DFT (PBE) gives InTlAsBr (Fmmm) ((100) biaxial strain, ε = +1%) a volume per atom of 32 Å^3/atom.
PBE+D3(BJ) predicts that Zn5SSe2Te2 (R3m) (uniaxial [11-20] strain of +1.2%) has a calculated band-gap energy of 0.3 eV.
PBE0@PBE predicts that Pb3Ge3WO12 (R3) ((0001) biaxial strain, ε = -2%) has a calculated band-gap energy of 5.5 eV.
DFT (PBE) gives ordered Sc0.5Al0.5N (P-6m2) (at the lattice parameters of GaAlN2) (remark: without LO-TO splitting) a highest Γ-point phonon frequency of 841 cm^-1.
rVV10 predicts that TiMo3Se8 (P-6m2) has a C44 of 10.71 GPa.
SevenNet-l3i5 (machine-learned potential) gives AuLa (Cmcm) (under 2 GPa pressure) a volume per atom of 27 Å^3/atom.
rSCAN gives IrLaRbO4 (I4mm) (remark: doubtful: it includes the strain energy of another functional's geometry) an E_f of -2.0 eV atom⁻¹.
DFT (LDA) predicts that ZnCuNI (R3m) (remark: doubtful: it includes the strain energy of another functional's geometry) has an E_f of 0.2 eV atom⁻¹.